Simulation summary

Formula & Symmetry & Case & Theory & Remark & Result \\
\hline
the gas-phase oxidative addition CuCl + HI → CuHClI & - & - & transition-state theory with Eckart tunneling on ωB97M-V//ωB97X-D3(BJ) & this method missed its lab check on rates; needs a change of spin, so may be far slower; may be far slower at low pressure; a path in another spin may be far faster & log10 of the rate constant in cm³ molecule⁻¹ s⁻¹ (100 °C, triplet path, high-pressure limit) -44.3; log10 of the rate constant in cm³ molecule⁻¹ s⁻¹ (200 °C, triplet path, high-pressure limit) -37.2; log10 of the rate constant in cm³ molecule⁻¹ s⁻¹ (300 °C, triplet path, high-pressure limit) -32.6; log10 of the rate constant in cm³ molecule⁻¹ s⁻¹ (400 °C, triplet path, high-pressure limit) -29.4 \\
OH-terminated amorphous Al$_2$O$_3$ (7.2 OH nm⁻²) & - & S atom (in a molecule with no bond to the surface; bonded to 2 C) of intact adsorbed thiophene, adsorbate coverage of 0.90 per nm² & HSE06 ΔSCF on r²SCAN+rVV10 geometries & not checked against measurements; one small patch, and a learned potential made the glass; the surface is metastable, as it has a lower form; a bond of the surface opens & core-level S 2p3/2 binding-energy shift (relative to S bonded to 2 C in gaseous thiophene) -0.70 eV \\
adsorbed SiBr$_3$I on Si-terminated tetragonal MoSi$_2$(112) & - & - & detailed balance with unit sticking on r²SCAN+rVV10//rev-vdW-DF2 & the same calculation in rev-vdW-DF2 missed its lab check on binding energies; an adsorbate has partly split & log10 of the desorption rate constant in s⁻¹ (200 °C) 7.7; log10 of the desorption rate constant in s⁻¹ (300 °C) 9.1; log10 of the desorption rate constant in s⁻¹ (400 °C) 10.1 \\
polar Pca2₁ HfO$_2$ containing Sc on 6.25% of cation sites together with compensating O-site vacancies on 1.56% of O sites & - & mechanically free, single Hf$_{30}$Sc$_2$O$_{63}$ SQS, monodomain, long axis as 1, polarization as 3, sign of P taken from the fluorite reference & r²SCAN+rVV10 & not checked against measurements & piezoelectric constant d33 -1.8 pm/V; piezoelectric constant d31 -2.2 pm/V; piezoelectric constant d32 -1.9 pm/V; piezoelectric constant d15 -2.2 pm/V; piezoelectric constant d24 6.7 pm/V; piezoelectric constant d33,f of a clamped film (along c) -3.08 pm/V \\
gaseous RuF5⁺ & - & cation of: ruthenium pentafluoride & ωB97M-V//ωB97X-D3(BJ) & - & ground-state spin multiplicity 3 \\
reaction NbH3Cp2* → NbH2Cp2* + H* on Si-terminated NbSi2(10-12) precovered with 4.9 I per nm² & - & lateral cell area: 2.05 nm² & harmonic transition-state theory on RPBE//rev-vdW-DF2 & the surface itself rearranges; the barrier may be far too high, as the path may not begin at the reactant's lowest pose; the layer rearranges into a higher form than its reference, and a lower one may exist; may be too fast, as any rise to the separated fragments isn't counted; the reactant is unbound in this method, so this means little & log10 of the forward rate constant in s⁻¹ (200 °C) -16.3; log10 of the forward rate constant in s⁻¹ (300 °C) -11.5; log10 of the forward rate constant in s⁻¹ (400 °C) -8.1 \\
amorphous InGaO_x (In/Ga = 3/1) & - & In atom (bonded to 4 O; to 5 O without the defect; 2.23 Å from the defect) at an O vacancy (charge 0; the missing O was bonded to 2 In and 1 Ga; nearest metals Ga at 1.6 Å, In at 2.0 Å, In at 2.2 Å, Ga at 3.0 Å and In at 3.5 Å) & LAK on r²SCAN geometries & such values missed their lab check, which had only other elements; a learned potential made the glass & quadrupole coupling C_Q of ¹¹⁵In -215 MHz \\
L12 ScIr$_3$ & Pm$\bar{3}$m, no. 221 & after r2SCAN structural relaxation & r²SCAN + Boltzmann transport with a constant mean free path & not checked against measurements & transverse orbital magnetoresistance Δρ/ρ (averaged over three axes, with field times mean free path at 100 T nm) 1.2 %; transverse orbital magnetoresistance Δρ/ρ (averaged over three axes, with field times mean free path at 1000 T nm) 33 %; longitudinal orbital magnetoresistance Δρ/ρ (averaged over three axes, with field times mean free path at 100 T nm) 0.66 %; longitudinal orbital magnetoresistance Δρ/ρ (averaged over three axes, with field times mean free path at 1000 T nm) 10 % \\
the reaction Ta((CH3)3CN)(N(CH3)2)3(g) + 3 [Al(CH3)2Cl]2(g) → Al3Ta(s) + 3 Al(CH3)Cl2(g) + CH3C(CH2)CH3(g) + 3 CH3NCH2(g) + 3/2 C2H4(g) + HCN(g) + 2 H2(g) + 5 CH4(g) & - & - & rev-vdW-DF2 & this method missed its lab check, putting depositions too far uphill & electronic reaction energy 8.72 eV; reaction free energy with each gas at 1 bar (200 °C) -0.28 eV; reaction free energy with each gas at 1 bar (300 °C) -1.95 eV; reaction free energy with each gas at 1 bar (400 °C) -3.60 eV \\
(01$\bar{1}$2) surface of InF$_3$ & - & reaction In* + 3 F* + pyridine(g) → In vacancy + InF3(py)(g) (py = pyridine) at a top In atom (originally bonded to 6 F), A = 1.17 nm² per surface cell & RPBE//r²SCAN+rVV10 & not checked against measurements & overall reaction energy per atom removed 2.13 eV \\
substitutional N on the O site in amorphous Ga-Zn-O (Ga:Zn = 2:1) & - & charge +1, as N bonded to an O, with O bonded to Ga at 1.87 Å, and N bonded to Ga at 1.94 Å, Ga at 1.96 Å, Zn at 1.96 Å & r2SCAN meta-GGA & a learned potential made the glass & O-N bond length 1.506 Å; highest harmonic wavenumber of the defect's atoms, with the host held 833 cm-1; Bader charge of that O -0.87 e; Bader charge of that N -0.93 e \\
gaseous InH2(tBu) & - & name: (tert-butyl)dihydridoindium & ωB97M-V//ωB97X-D3(BJ) & - & In 5p share of the extra electron's orbital in the relaxed anion 69 %; In 5s share of the extra electron's orbital in the relaxed anion 14 %; H 1s share of the extra electron's orbital in the relaxed anion 8 %; C 2p share of the extra electron's orbital in the relaxed anion 5 %; root-mean-square radius of the extra electron's orbital in the relaxed anion 2.2 Å \\
freestanding ($\bar{1}$01)-oriented monoclinic ZrO$_2$ (P21/c) thin film with a thickness of 10 cation layers & - & adsorbate-free & r²SCAN+rVV10 & not checked against measurements & mean bond length of O bound to 2 cations (at the surface) 2.00 Å; mean Bader charge of O bound to 2 cations (at the surface) -1.29 e; mean bond length of O bound to 3 cations (at the surface) 2.11 Å; mean Bader charge of O bound to 3 cations (at the surface) -1.31 e \\
am-Ga$_2$O$_3$ & - & O atom (of a hydroxyl; neighbours Ga at 1.83 Å (which has 4 O), Ga at 1.93 Å (5 O); H at 1.019 Å; 1.02 Å from the defect) at interstitial H (charge -1; as a hydroxyl; nearest metals Ga at 2.2 Å, Ga at 2.7 Å, Ga at 3.0 Å, Ga at 3.2 Å and Ga at 3.3 Å) & r2SCAN meta-GGA & such values missed their lab check; a learned potential made the glass; metals trap two of the electrons, and in HSE06 such forms are almost never as stable as charge +1; includes a lasting rearrangement of the glass & quadrupole coupling C_Q of ¹⁷O 6.57 MHz; field-gradient asymmetry η 0.38 \\
BaAg2Sn2 & I4/mmm & r2SCAN structure & r²SCAN + SOC + Boltzmann transport with a constant mean free path & not checked against measurements & transverse orbital magnetoresistance Δρ/ρ (averaged over three axes, with field times mean free path at 100 T nm) 0.71 %; transverse orbital magnetoresistance Δρ/ρ (averaged over three axes, with field times mean free path at 1000 T nm) 26 %; longitudinal orbital magnetoresistance Δρ/ρ (averaged over three axes, with field times mean free path at 100 T nm) 0.21 %; longitudinal orbital magnetoresistance Δρ/ρ (averaged over three axes, with field times mean free path at 1000 T nm) 8.8 % \\
one W atom on free-standing monolayer 1H-MoS2 with a vacancy of one Mo and three of its S neighbours (cut from the upper face) & - & where it lands from above & r²SCAN+rVV10 & this method missed its lab check & height above the sheet's mid-plane -0.04 Å \\
thermal ALD of CoSi2 on Si-terminated CoSi2(111) from CoCl2, then Si2H6 & - & doses: 10 Pa for 2 s then 100 Pa for 10 s, with 5 s purges & a mean-field microkinetic model on RPBE//rev-vdW-DF2 (worse than guessing on published processes) & this model missed its lab check; growth from the precursor alone may be false; some by-products' volatility is assumed; saturation is unsure, as dense layers rebuild the surface; a dose's limit may be the assumed depth at some temperatures & lowest temperature of the ALD window (scanned from 50 to 400 °C) 225 °C; highest temperature of the ALD window (scanned from 50 to 400 °C) 400 °C \\
gaseous SnMe2(OMe)2 & - & name: dimethoxodimethyltin & r²SCAN-D4//ωB97X-D3(BJ) & not checked against measurements & vertical ionization energy 8.77 eV; adiabatic ionization energy 8.47 eV; adiabatic electron affinity 0.35 eV; anion vertical detachment energy 1.86 eV \\
gaseous CH2tBu & - & name: neopentyl radical & ωB97M-V//ωB97X-D3(BJ) & - & C 2p share of the orbital emptied by vertical ionization 95 %; root-mean-square radius of the orbital emptied by vertical ionization 1.4 Å \\
amorphous In-Ga-Zn-O (In:Ga:Zn = 3:1:2) & - & O atom (bonded to 2 In, 1 Ga and 1 Zn; 3.84 Å from the defect) at an O vacancy (charge +2; the missing O was bonded to 3 In and 1 Ga; nearest metals Ga at 2.2 Å, In at 2.3 Å, In at 2.4 Å, In at 2.5 Å and Zn at 3.2 Å) & r2SCAN meta-GGA & such values missed their lab check; a learned potential made the glass & quadrupole coupling C_Q of ¹⁷O -2.16 MHz; field-gradient asymmetry η 0.44 \\
am-InGaZnO$_4$ & - & Zn atom (bonded to 4 O; 3.62 Å from the defect) at interstitial H (charge -1; as H on metal; nearest metals Zn at 1.6 Å, Ga at 1.8 Å, Ga at 2.7 Å, In at 3.1 Å and Ga at 3.3 Å) & HSE06 on r²SCAN geometries & such values missed their lab check; a learned potential made the glass; usually not the lowest form at this charge & quadrupole coupling C_Q of ⁶⁷Zn 27.8 MHz \\
alpha-GeSe & Pnma & Ta on Ge's site & HSE06 hybrid DFT & - & distance from the Ta atom to its nearest neighbour, Se (charge 0) 2.61 Å; displacement of the Ta atom from the lattice site (charge 0) 0.86 Å; distance from the Ta atom to its nearest neighbour, Se (charge -1) 2.57 Å; displacement of the Ta atom from the lattice site (charge -1) 0.86 Å; distance from the Ta atom to its nearest neighbour, Ge (charge -2) 2.54 Å; displacement of the Ta atom from the lattice site (charge -2) 0.92 Å \\
CH$_3$CH$_2$CH$_2$CH$_3$_ads on ruthenium (10$\bar{1}$5) & - & - & rev-vdW-DF2 & - & longest C-C bond length within the adsorbate 1.53 Å \\
the aqueous cleavage of the Si-O bond of Si(OH)3-OSiF3 (a cluster model of SiO2) by F⁻ & - & 3 further explicit waters, etchant at 1 mol/L, associative path & PBE0-D3(BJ)/SMD//B3LYP-D4 & this method missed its lab check; the change with temperature is unreliable & log10 of the Eyring rate per bond in s⁻¹ (80 °C, 1 mol/L of etchant) 6.6 \\
the gas-phase insertion InF3 + SiH2 → In(SiH2F)F2 & - & - & collision theory for hard spheres 5 Å across & not checked against measurements; no saddle was found, and the real rate may be far lower; may be far slower at low pressure & log10 of an upper bound on the rate constant in cm³ molecule⁻¹ s⁻¹ (100 °C, high-pressure limit) -9.4; log10 of an upper bound on the rate constant in cm³ molecule⁻¹ s⁻¹ (200 °C, high-pressure limit) -9.3; log10 of an upper bound on the rate constant in cm³ molecule⁻¹ s⁻¹ (300 °C, high-pressure limit) -9.3; log10 of an upper bound on the rate constant in cm³ molecule⁻¹ s⁻¹ (400 °C, high-pressure limit) -9.2 \\
dissociation of adsorbed W(CO)$_3$ into adsorbed W(CO)$_2$ and CO on the Si-terminated (112) surface of tetragonal WSi$_2$ & - & - & r²SCAN+rVV10//rev-vdW-DF2 & this method puts whole depositions too far uphill & reaction energy (each species adsorbed separately) 0.54 eV \\
bond-breaking step that turns adsorbed AlFI into adsorbed AlI plus fluorine adatom on Al/Ni-terminated NiAl(110) & - & - & RPBE//rev-vdW-DF2 & this method puts whole depositions too far uphill & reaction energy (each species adsorbed separately) 0.63 eV \\
amorphous HfO$_2$/amorphous SiO$_2$ heterostructure & - & O atom (bonded to 1 Si at 1.64 Å and 2 Hf at 2.15 to 2.28 Å; 2.3 Å from the defect's centre; 1.2 Å into the amorphous HfO2 from the interface) at an O vacancy (charge +1; spin moment 1 μB; 2.7 Å into the amorphous HfO2 from the interface) in a stack & PBEsol ΔSCF on HSE06 geometries & atoms' shifts narrowly missed their lab check; one small model of the interface; includes a wider rearrangement of the stack & initial-state part of the O 1s shift (relative to the same atom without the defect) 0.90 eV; final-state (screening) part of the O 1s shift (relative to the same atom without the defect) -0.20 eV \\
bare Mo(110) surface & - & surface Mo atom (bonded to H and 10 Mo; level with the adsorbate-free surface's top heavy atom; one of 2 alike) beside the adsorbed product of the step SiH4 → SiH3* + H*, adsorbate coverage of 0.89 per nm² & RPBE ΔSCF on r²SCAN+rVV10 geometries & its lab check passed, but had no case like this; the product may have lower forms & core-level Mo 3d5/2 binding energy (from the Fermi level, calibrated to one measured line) 227.71 eV; core-level Mo 3d5/2 binding-energy shift (relative to the substrate's own line) -0.19 eV \\
O dangling bond (backed by one Si) with added H near the interface of SiO2 on Si(001) & - & 4.0 Å from interface 1 on the amorphous SiO$_2$ side & HSE06 hybrid DFT & one site in one model; a lower structure may be missing; the defect moves or rebonds away from this site; this method missed its lab check & binding energy (positive if bound) relative to interstitial H 2.3 Å into the amorphous SiO2 (Fermi level at the CBM of Si) 2.49 eV \\
amorphous In-Ga-Zn oxide (In:Ga:Zn = 2:1:1) & - & O atom (bonded to 3 In and 1 Zn; to 2 In and 1 Zn without the defect; 3.75 Å from the defect) at an O vacancy holding one H (charge -1; as H on metal; the missing O was bonded to 1 Ga and 2 Zn; nearest metals Zn at 1.6 Å, Ga at 1.6 Å, Zn at 2.2 Å, Zn at 2.6 Å and In at 3.3 Å) & r2SCAN meta-GGA & such values missed their lab check; a learned potential made the glass; the structure isn't a minimum in HSE06; it may ionize in a larger cell; metals trap two of the electrons, and in HSE06 such forms are almost never as stable as charge +1 & quadrupole coupling C_Q of ¹⁷O -0.81 MHz; field-gradient asymmetry η 0.29 \\
the aqueous cleavage of the Si-O bond of Si(OH)2-O in the ring Si(OH)2O(Si(OH)2O)2 (a cluster model of strained SiO2) by OH⁻ & - & 3 further explicit waters, etchant at 1 mol/L, associative path & ωB97M-V/C-PCM//B3LYP-D4 & this method missed its lab check & Gibbs energy of the reactant complex relative to the separated reactants (25 °C) -42.8 kJ/mol; Gibbs energy of the first transition state relative to the separated reactants (Si-O forms and 2 H transfers, 25 °C) 18.4 kJ/mol; Gibbs energy of the intermediate relative to the separated reactants (adduct, 25 °C) -23.1 kJ/mol; Gibbs energy of the second transition state relative to the separated reactants (Si-O breaks, 25 °C) 3.2 kJ/mol; Gibbs energy of the product complex relative to the separated reactants (25 °C) -33.9 kJ/mol \\